| Formula | Space group | Case | Method | Result |
|---|---|---|---|---|
| mercury cadmium telluride (HgCd$_2$Te$_3$) | P3m1 | elements: metals | r2SCAN | ΔE for the lowest-energy site swap of two unlike atoms 0.02 eV |
| Cd$_4$MnTeSe$_4$ | I$\bar{4}$ | - | HSE06 | calculated band gap 1.80 eV |